Calculated properties

[DFT-PBEsol] Mn grain-boundary diffusion in the (10-12)[1-210] symmetric tilt GB of HCP Ru (remark: the same calculation in r2SCAN missed its lab check): relative stability of substitutional Mn (energy above the lowest-energy Mn state there) = 0.00 eV, energy of the Mn–vacancy complex on Ru sites above the most stable Mn configuration there = 1.69 eV, energy difference between the Mn interstitial or interstitialcy and the most stable state of Mn there = 3.15 eV